First-principles data

Within HSE06 ΔSCF on r2SCAN+rVV10 geometries, a surface Ge atom (bonded to 4 Ge, and to Al of the adsorbate; 1.9 Å below the adsorbate-free surface's top heavy atom) beside the adsorbed product of the step AlMe2* → AlMe* + Me* (earlier: AlMe3 monomer dissociates at its bond to Me) on Ge(100)-p(2×2) (clean, buckled dimers) (areal coverage of 0.78 per square nanometer) (remark: its lab check passed, but had no case like this; a 3p hole stands in for the 3d one; the product may have lower forms) is found to have a BE(Ge 3d5/2) relative to E_vac of the surface prior to adsorption (single-line experimental calibration) of 33.54 eV and a ΔBE(Ge 3d5/2) vs. the substrate peak of -0.28 eV.